Calculated properties

Compound & System & Functional & Net spin on the atom (in its Voronoi cell) [electrons] & Net s spin on the atom (in its PAW sphere) [electrons] & Net p spin on the atom (in its PAW sphere) [electrons] & Net d spin on the atom (in its PAW sphere) [electrons] \\
\hline
4H-CSi & O$_{\mathrm{i}}$-B$_{\mathrm{C}}$ pair, 4H polytype, charge +2, spin 1/2, on the quasi-cubic site of C, about Cs symmetry, nucleus: Si with 3 C at 1.84 to 1.86 Å and 1 B at 1.96 Å, 1.96 Å from the atom with the most spin, mean of 2 alike & HSE06 hybrid DFT & 0.092 & 0.003 & 0.057 & 0.015 \\